Simulation summary

At the r2SCAN+rVV10 level, SbSe2 (space group P-3m1, trigonal) shows an electronic DOS in a window of about ±0.2 eV centered on the Fermi energy of 0.538 states/eV per atom and a mean Fermi velocity ⟨vF⟩ of 4.744 10⁵ m/s.

At the HSE06 level, an Au_Pd center (site 3 of 3) in La2Pd4GaAs3 (space group C222, orthorhombic) (1 out of 12) (remark: doubtful: it includes the strain energy of another functional's geometry) shows a substitution energy E_sub of 1.00 eV.

According to r2SCAN+D3(BJ), a neutral Na vacancy in KNaPdS2 (space group Cmc21) (50-atom cell, from the pure elements) has a defect formation enthalpy ΔHf of 2.79 eV.

At the r2SCAN+SOC level, Nb12CuPb3 (space group Fm-3, cubic) (remark: doubtful: it includes the strain energy of another functional's geometry) shows an energy of mixing ΔE_mix (reference states: Nb3Cu and Nb3Pb, both in space group Pm-3n) of 33.68 meV atom⁻¹.

At the HSE06 level, the (001) facet of Ta4In (space group I4/m, tetragonal) (6.9 Å thick) shows an electronic DOS in a window of about ±0.2 eV centered on the Fermi energy of 0.569 states/eV per atom.

At the SevenNet-0 (machine-learned potential) level, a neutral Vac_Te center in Pt3TeS3Se2 (space group P3m1, trigonal) (relative to the pure elements, supercell of 36 atoms) (remark: doubtful: it includes the strain energy of another functional's geometry) shows a defect formation enthalpy ΔHf of -0.13 eV.

According to BLYP+D3(BJ), a neutral S_As center in KAsS3 (space group P2_1, monoclinic) (cell size N_atoms = 30) has a total magnetization of the cell of 1 μB and a max. atomic spin moment ms of 0.350 μB.

At the r2SCAN level, ZnGeWO6 (space group P-31c, trigonal) shows an electron effective mass of 1.19 mₑ.

At the PBEsol level, a neutral Y vacancy (site 2 of 3) in LaY5As6 (space group C2/m) (36-atom cell) shows an electronic DOS in a window of about ±0.4 eV centered on the Fermi energy of 0.312 states/eV per atom.

At the r2SCAN level, the (11-20) surface of TaMoN2 (space group P-3m1) (8.6 Å film) shows a surface energy γ of 2.53 J m-2.

At the r2SCAN level, Zr2Pt2Ga (space group C2/c, monoclinic) shows a computed energy gap of 0.00 eV.

At the r2SCAN level, Sr2TiSnO6 (space group Fm-3m, cubic) shows a crystal density of 5.718 g/cm^3, a mean distance to the closest neighbouring atom of 2.134 angstrom, a lattice parameter a of 7.982 angstrom and an average bond length from Sr to its 12 closest atoms of 2.822 angstrom.

According to LDA, a freestanding sheet of ZrSnS4 (space group Pmc2_1, orthorhombic) (number of layers: 2) has a computed energy gap of 0.19 eV.

At the vdW-DF-cx level, the (010) facet of CaLaAgTe3 (space group P2_1/m, monoclinic) (4.3 Å thick) shows an electron affinity of 3.70 eV.

According to TASK, a neutral C-on-Si antisite (site 1 of 3) in Hf2WSi3C6 (space group P3m1) (36-atom cell) has an electronic DOS in a window of about ±0.4 eV centered on the Fermi energy of 0.156 states/eV per atom.

At the PBEsol+D3 level, Al3B2As5 (space group Imm2, orthorhombic) shows a harmonic average of the effective mass of holes over crystal directions of 0.212 mₑ.

At the rev-vdW-DF2 level, ordered Zr0.75Ti0.25Te2 (space group R-3m, rhombohedral) shows a formation energy per atom of -0.82 eV per atom.

According to r2SCAN, Y2Ir3PdGa4 (space group C222, orthorhombic) has an electronic DOS in a window of about ±0.4 eV centered on the Fermi energy of 0.513 states/eV per atom.

According to vdW-DF2, a Ti_Hf center in HfNb2P (space group Cmcm, orthorhombic) (1 out of 6) (remark: doubtful: it includes the strain energy of another functional's geometry) has a substitution energy E_sub of 0.29 eV.

According to vdW-DF2, Ca3PBr3 (space group Pm-3m) has a Voigt–Reuss–Hill shear modulus of 23.66 GPa, a VRH Young's modulus of 58.33 GPa, an elastic modulus C11 of 81.13 GPa, an elastic modulus C12 of 13.92 GPa, an elastic modulus C44 of 18.66 GPa and a VRH Poisson's ratio of 0.232.

According to LDA, the (110) facet of TiNbVIr (space group F-43m, cubic) (13.1 Å thick) has a work function φ of 4.64 eV.

According to BEEF-vdW, ordered Sn0.5Ge0.5As2Te4 (space group C2/m, monoclinic) has a formation energy per atom of -0.03 eV per atom.

According to r2SCAN, a neutral Si vacancy (site 6 of 6) in Sn3Si11 (space group I-4m2) (28-atom cell) has an average outward displacement of the defect's nearest neighbors of -0.144 angstrom and a maximum host-atom displacement Δr_max of 1.002 angstrom.

According to GFN1-xTB (tight binding), ordered PbS0.25Te0.625Se0.125 (space group P2/m, monoclinic) has a cell volume per atom of 27.6 A^3/atom.